Calculated properties

At the HSE06 hybrid DFT level, Ca<sub>3</sub>Cu<sub>3</sub>Ga<sub>6</sub>Sn<sub>2</sub>Si (C2) (at 9 GPa) shows an average DOS within approximately ±0.4 eV of the Fermi level of 0.169 states/eV per atom.
According to HSE06 hybrid DFT, calcium metagermanate wollastonite (+1.6% biaxial strain in the (001) plane) has a calculated E<sub>g</sub> of 5.3 eV.